Compound & Space group & System & Method & Remark & Formation energy per atom [eV per atom] \\
\hline
Nb2MoSe6 & C2/m & two-dimensional structure, 1 layer thick & DFT-r2SCAN & doubtful: it includes the strain energy of another functional's geometry & -0.82 \\
Mg4YPt2 & P4_2/mnm & - & r2SCAN+D3(BJ)-ATM & doubtful: it includes the strain energy of another functional's geometry & -0.73 \\
ordered MgCu2Si0.5Ge0.5S3Se & Cm & - & DFT-PBEsol & - & -0.64 \\
MgBeSi2As4 & I-4 & - & DFT-PBEsol & - & -0.20 \\